* LuCuAs2 (P4/nmm, tetragonal): r2SCAN+SOC mean density of states in a window of roughly ±0.2 eV centred on EF 0.192 states/eV per atom
* Mg6ZnIn2 (P-62m, hexagonal), (10-10) slab, 14.0 Å thick layer: HSE06 hybrid DFT mean density of states in a window of roughly ±0.2 eV centred on EF 0.368 states/eV per atom
* Nb4W3Mo2 (P-3m1), (10-10) surface, 11.7 Å film: HSE06 hybrid DFT (remark: doubtful) mean density of states in a window of roughly ±0.2 eV centred on EF 0.608 states/eV per atom
* Ti3RuZn2, thin (101)-oriented layer, slab thickness ca. 9 Å, Miller indices {310} in the underlying cubic lattice, Nb substitution at the outermost Ti positions: DFT (PBEsol) mean density of states in a window of roughly ±0.2 eV centred on EF 0.810 states/eV per atom, spin polarization ratio near the Fermi energy -4.28 %, largest atomic spin magnetic moment 0.503 Bohr magnetons
* Ca3Au9Sn2 (C2/m, monoclinic), (001) slab, 13.4 Å thick layer: DFT (PBEsol) (remark: doubtful) mean density of states in a window of roughly ±0.2 eV centred on EF 0.380 states/eV per atom
* BaRuZnP (P4/nmm, tetragonal), (100) slab, 7.9 Å thick layer: r2SCAN meta-GGA mean density of states in a window of roughly ±0.2 eV centred on EF 0.537 states/eV per atom
* TiPt2Al, thin (110)-oriented layer, approx. thickness 8 Å, In instead of the outermost Al: HSE06 hybrid DFT mean density of states in a window of roughly ±0.2 eV centred on EF 0.393 states/eV per atom, spin polarization ratio near the Fermi energy -2.41 %, largest atomic spin magnetic moment 0.809 Bohr magnetons
* RhNiCu2 (R-3m, rhombohedral), (11-20) slab, 5.1 Å thick layer: HSE06 hybrid DFT mean density of states in a window of roughly ±0.2 eV centred on EF 0.298 states/eV per atom, spin polarization ratio near the Fermi energy -28.78 %, largest atomic spin magnetic moment 1.291 Bohr magnetons
* VPd (P4/mmm, tetragonal): PBEsol+SOC mean density of states in a window of roughly ±0.2 eV centred on EF 0.931 states/eV per atom
* Zr8Au (I4/mmm), (001) surface, 8.4 Å film: r2SCAN+SOC mean density of states in a window of roughly ±0.2 eV centred on EF 0.934 states/eV per atom
* InSb2Te4 (R-3m, rhombohedral), two-dimensional crystal, thickness 1 layer: HSE06+D3(BJ) (remark: doubtful) mean density of states in a window of roughly ±0.2 eV centred on EF 0.422 states/eV per atom
* ZrTi2Nb6 (C2/m, monoclinic), (110) slab, 8.3 Å thick layer: r2SCAN+SOC mean density of states in a window of roughly ±0.2 eV centred on EF 1.168 states/eV per atom
* Zr4NiGa (P4/mcc, tetragonal), (101) slab, 6.1 Å thick layer: DFT-LDA mean density of states in a window of roughly ±0.2 eV centred on EF 1.322 states/eV per atom
* Pd3Sb2 (Ibam): DFT (PBEsol) mean density of states in a window of roughly ±0.2 eV centred on EF 0.399 states/eV per atom, GH 32.35 GPa, E_VRH 89.45 GPa, ν_VRH 0.383, longitudinal wave speed cL in a polycrystal 4.117 km s⁻¹, transverse acoustic velocity vT in polycrystalline form 1.795 km s⁻¹
* LaAu2ZnGa2 (P-3m1, trigonal), (10-10) slab, 11.4 Å thick layer: DFT (PBEsol) mean density of states in a window of roughly ±0.2 eV centred on EF 0.561 states/eV per atom
* Mo2VSe6 (Cm, monoclinic), two-dimensional crystal, 2L: r2SCAN+rVV10 mean density of states in a window of roughly ±0.2 eV centred on EF 0.141 states/eV per atom, spin polarization ratio near the Fermi energy -53.16 %, largest atomic spin magnetic moment 0.965 Bohr magnetons
* La3CoBi (I4/mcm, tetragonal), (100) slab, 3.7 Å thick layer: DFT (PBEsol) (remark: doubtful) mean density of states in a window of roughly ±0.2 eV centred on EF 0.796 states/eV per atom
* PuRh3 (Pm-3m, cubic), (111) slab, 11.4 Å thick layer: HSE06 hybrid DFT mean density of states in a window of roughly ±0.2 eV centred on EF 0.949 states/eV per atom
* Ti3Al (Pmmn, orthorhombic): HSE06 hybrid DFT mean density of states in a window of roughly ±0.2 eV centred on EF 0.465 states/eV per atom
* CeRuAsO (P4/nmm, tetragonal), (101) slab, 10.8 Å thick layer: DFT (PBEsol) mean density of states in a window of roughly ±0.2 eV centred on EF 1.682 states/eV per atom, spin polarization ratio near the Fermi energy 70.27 %, largest atomic spin magnetic moment 0.590 Bohr magnetons
* HfZrAg (I4mm, tetragonal), (110) slab, 9.0 Å thick layer: r2SCAN+SOC mean density of states in a window of roughly ±0.2 eV centred on EF 1.158 states/eV per atom
* TiTaMn (I4mm), (100) surface, 10.6 Å film: BEEF-vdW mean density of states in a window of roughly ±0.2 eV centred on EF 0.894 states/eV per atom, spin polarization ratio near the Fermi energy 12.07 %, largest atomic spin magnetic moment 3.689 Bohr magnetons
* NbRhAs2 (Pnma), (100) surface, 8.5 Å film: r2SCAN+SOC mean density of states in a window of roughly ±0.2 eV centred on EF 0.616 states/eV per atom
* TiVRuSn (F-43m, cubic), (110) slab, 11.1 Å thick layer: vdW-DF-cx mean density of states in a window of roughly ±0.2 eV centred on EF 0.688 states/eV per atom, spin polarization ratio near the Fermi energy 35.71 %, largest atomic spin magnetic moment 2.483 Bohr magnetons
* In3Sn (Pm-3m, cubic), (111) slab, 13.6 Å thick layer: DFT (PBEsol) (remark: doubtful) mean density of states in a window of roughly ±0.2 eV centred on EF 0.542 states/eV per atom
* Mg4ScRh5 (P4/mmm, tetragonal), (110) slab, 4.4 Å thick layer: DFT-LDA mean density of states in a window of roughly ±0.2 eV centred on EF 1.143 states/eV per atom
* NaAlSi (P4/nmm, tetragonal), (100) slab, 6.2 Å thick layer: r2SCAN meta-GGA mean density of states in a window of roughly ±0.2 eV centred on EF 0.294 states/eV per atom
* MnCo (Pmma, orthorhombic), (100) slab, 7.8 Å thick layer: HSE06 hybrid DFT mean density of states in a window of roughly ±0.2 eV centred on EF 0.761 states/eV per atom
* HfTiMoCu (P4mm, tetragonal), (110) slab, 9.1 Å thick layer: r2SCAN meta-GGA mean density of states in a window of roughly ±0.2 eV centred on EF 0.884 states/eV per atom
* NbRu3Ge2 (P4/mmm, tetragonal), (101) slab, 5.7 Å thick layer: DFT (PBEsol) mean density of states in a window of roughly ±0.2 eV centred on EF 0.830 states/eV per atom
* Ni3Si4 (R-3m, rhombohedral): DFT (PBEsol) mean density of states in a window of roughly ±0.2 eV centred on EF 0.313 states/eV per atom
* NiIn2 (Fddd, orthorhombic), (010) slab, 9.4 Å thick layer: DFT-LDA mean density of states in a window of roughly ±0.2 eV centred on EF 0.490 states/eV per atom